{"compound": "HfSnS4", "system": "sheet, +1.5% uniaxial strain along a shortest lattice vector", "method": "PET-MAD-S 1.6 (machine-learned potential)", "ΔE vs. the undeformed cell [meV/atom]": 1.919, "uniaxial stress as force per unit width (positive for tension) [N/m]": 1.053}
{"compound": "monoclinic Ga3AlSe6", "space_group": "Cm, #8", "method": "GGA-PBE", "Se-site bond distance averaged over the first neighbor shell [Å]": 2.592}
{"compound": "trigonal Ga6Al2TeSe7", "space_group": "P3m1, #156", "system": "-0.5% biaxial strain in the (10-10) plane", "method": "SevenNet-l3i5+D3(BJ) (machine-learned potential)", "volume per atom [Å³ per atom]": 25.2}
{"compound": "trigonal hafnium ditelluride", "space_group": "P-3m1, #164", "method": "LDA", "formation energy [eV/atom]": -0.83}